First-principles data

formula & space group & case & method & remark & result \\
\hline
orthorhombic SnPt$_{7}$Pd & #44 & - & optPBE-vdW & - & near-Fermi-level density of states (DOS, window half-width ≈ 0.4 eV) 1.039 states/eV per atom; alloy formation enthalpy from the I4/mmm parent compounds Pd$_{8}$Sn and Pt$_{8}$Sn -0.797 meV per atom \\
tetragonal MnCr$_{2}$V & #139 & - & TM & - & near-Fermi-level density of states (DOS, window half-width ≈ 0.4 eV) 0.714 states/eV per atom \\
monoclinic Sn$_{2}$TiWS$_{8}$ & #12 & neutral vacancy on the tin sublattice, 24-site supercell & r2SCAN meta-GGA & - & near-Fermi-level density of states (DOS, window half-width ≈ 0.4 eV) 0.362 states/eV per atom \\
A15 triniobium aluminide & #223 & substitutional molybdenum impurity at the niobium site, 1 out of 24 & BEEF-vdW & - & near-Fermi-level density of states (DOS, window half-width ≈ 0.4 eV) 1.251 states/eV per atom \\
tetragonal AgAuHf & #129 & neutral vacancy on the hafnium sublattice, 24-site supercell & vdW-DF-cx & - & near-Fermi-level density of states (DOS, window half-width ≈ 0.4 eV) 0.520 states/eV per atom \\
monoclinic CrZr$_{2}$LaN$_{4}$ & #11 & neutral lanthanum-on-zirconium antisite, 32-site supercell & HSE06 hybrid DFT & - & near-Fermi-level density of states (DOS, window half-width ≈ 0.4 eV) 0.266 states/eV per atom; spin polarization ratio near the Fermi energy -10.72 %; net magnetic moment of the simulation cell (spin only) 11.71 μB \\
D022 niobium trialuminide & - & substitutional arsenic impurity at the niobium site, 1 out of 9 & HSEsol & - & near-Fermi-level density of states (DOS, window half-width ≈ 0.4 eV) 0.146 states/eV per atom \\
tetragonal Pt$_{5}$Ca$_{2}$P$_{2}$ & #123 & substitutional zirconium impurity at the calcium site (16-fold site), 1 out of 8 & r2SCAN meta-GGA & - & near-Fermi-level density of states (DOS, window half-width ≈ 0.4 eV) 0.280 states/eV per atom \\
tetragonal Sc$_{2}$Te & #139 & neutral scandium-on-tellurium antisite, 30-site supercell & r2SCAN meta-GGA & - & near-Fermi-level density of states (DOS, window half-width ≈ 0.4 eV) 0.948 states/eV per atom \\
trigonal ordered Sn$_{0.25}$Ge$_{0.6875}$Si$_{0.0625}$ & #156 & neutral vacancy on the tin sublattice (site 2 of 4), 48-site supercell & DFT-LDA & - & near-Fermi-level density of states (DOS, window half-width ≈ 0.4 eV) 0.170 states/eV per atom \\
monoclinic Sn$_{3}$ZrSe$_{8}$ & #10 & substitutional aluminum impurity at the tin site (site 1 of 2), 1 out of 9 & HISS & - & near-Fermi-level density of states (DOS, window half-width ≈ 0.4 eV) 0.350 states/eV per atom \\
rutile VO2 & P42/mnm & - & DFT-LDA & - & near-Fermi-level density of states (DOS, window half-width ≈ 0.4 eV) 0.658 states/eV per atom; spin polarization ratio near the Fermi energy 50.21 %; highest spin magnetic moment among all atomic sites 0.733 μB \\
hexagonal yttrium disilicide (YSi$_{2}$) & #191 & substitutional sodium impurity at the silicon site, doped with 4.17% sodium & r2SCAN+D3(BJ) & - & near-Fermi-level density of states (DOS, window half-width ≈ 0.4 eV) 0.442 states/eV per atom \\
CoCuAl2 & Fm-3m & Zn substituting for Cu, 1 in 8 & rev-vdW-DF2 & - & near-Fermi-level density of states (DOS, window half-width ≈ 0.4 eV) 0.508 states/eV per atom \\
Ge2SbS3 & P-1 & - & DFT-LDA & - & near-Fermi-level density of states (DOS, window half-width ≈ 0.4 eV) 0.198 states/eV per atom \\
tetragonal Ir$_{8}$Mn & #139 & neutral interstitial nitrogen, 27-site supercell & DFT (PBEsol) & - & near-Fermi-level density of states (DOS, window half-width ≈ 0.4 eV) 0.868 states/eV per atom; spin polarization ratio near the Fermi energy 10.18 %; net magnetic moment of the simulation cell (spin only) 3.353 μB; highest spin magnetic moment among all atomic sites 2.195 μB \\
tetragonal Pd$_{4}$Sr$_{2}$P$_{3}$ & #119 & substitutional chlorine impurity at the phosphorus site (4-fold site), 1 out of 15 & HSE06 hybrid DFT & - & near-Fermi-level density of states (DOS, window half-width ≈ 0.4 eV) 0.250 states/eV per atom \\
monoclinic Cu$_{4}$W & #6 & - & HSE06 hybrid DFT & - & near-Fermi-level density of states (DOS, window half-width ≈ 0.4 eV) 0.431 states/eV per atom \\
tetragonal CoTi$_{4}$ & #87 & - & MS-PBEl & - & near-Fermi-level density of states (DOS, window half-width ≈ 0.4 eV) 1.237 states/eV per atom \\
triclinic Ni$_{12}$P$_{5}$ & #2 & - & HSE06 hybrid DFT & - & near-Fermi-level density of states (DOS, window half-width ≈ 0.4 eV) 0.370 states/eV per atom \\
hexagonal AlTa$_{4}$C$_{3}$ & #194 & - & DFT (PBEsol) & - & near-Fermi-level density of states (DOS, window half-width ≈ 0.4 eV) 0.313 states/eV per atom \\
Ta2Sn2S7Se & P3m1 & - & r2SCAN+D3(BJ) & - & near-Fermi-level density of states (DOS, window half-width ≈ 0.4 eV) 0.290 states/eV per atom \\
monoclinic CuAu$_{4}$Pd$_{3}$ & #12 & neutral vacancy on the palladium sublattice (next to 8 Au and 4 Pd), 32-site supercell & HISS & doubtful: the average over energy may be far from the value at the Fermi level itself, and can even change the other way & near-Fermi-level density of states (DOS, window half-width ≈ 0.4 eV) 0.225 states/eV per atom \\
tetragonal IrLa$_{2}$O$_{5}$ & #82 & - & DFT (PBEsol) & - & near-Fermi-level density of states (DOS, window half-width ≈ 0.4 eV) 0.450 states/eV per atom; highest spin magnetic moment among all atomic sites 0.545 μB \\
monoclinic Zn$_{8}$IrMg$_{3}$ & #8 & - & BLYP & - & near-Fermi-level density of states (DOS, window half-width ≈ 0.4 eV) 0.222 states/eV per atom \\
tetragonal Sn$_{4}$Cu$_{2}$ZrHf & #99 & substitutional yttrium impurity at the zirconium site, 1 out of 4 & DFT (PBEsol) & - & near-Fermi-level density of states (DOS, window half-width ≈ 0.4 eV) 0.422 states/eV per atom \\
tetragonal Al$_{2}$Au$_{4}$Mn & #139 & neutral manganese interstitial, 28-site supercell & DFT-LDA & - & near-Fermi-level density of states (DOS, window half-width ≈ 0.4 eV) 0.494 states/eV per atom; spin polarization ratio near the Fermi energy -7.49 %; net magnetic moment of the simulation cell (spin only) 3.824 μB; highest spin magnetic moment among all atomic sites 3.712 μB \\
Hf2TiTe6 & P-3m1 & - & DFT-LDA & - & near-Fermi-level density of states (DOS, window half-width ≈ 0.4 eV) 0.387 states/eV per atom \\
trigonal Pd$_{6}$S & #163 & - & DFT-LDA & - & near-Fermi-level density of states (DOS, window half-width ≈ 0.4 eV) 0.673 states/eV per atom \\
orthorhombic Au$_{2}$PdNi$_{3}$Ta$_{2}$ & #21 & - & r2SCAN meta-GGA & - & near-Fermi-level density of states (DOS, window half-width ≈ 0.4 eV) 0.711 states/eV per atom; G$_{VRH}$ 59.59 GPa; polycrystalline Young's modulus (Hill) 164.3 GPa; alloy formation enthalpy from the I4/mmm parent compounds TaPd$_{2}$Au and TaNi$_{2}$Au 32.33 meV per atom; isotropic Poisson ratio (VRH) 0.378; longitudinal sound speed in the polycrystalline material 4.496 km s⁻¹ \\
orthorhombic MoTiSiGe & #25 & - & OFR2 & - & near-Fermi-level density of states (DOS, window half-width ≈ 0.4 eV) 0.620 states/eV per atom \\
hexagonal SnTaSe$_{2}$ & #187 & substitutional antimony impurity at the tin site, 1 out of 9 & HSE06 hybrid DFT & - & near-Fermi-level density of states (DOS, window half-width ≈ 0.4 eV) 0.295 states/eV per atom \\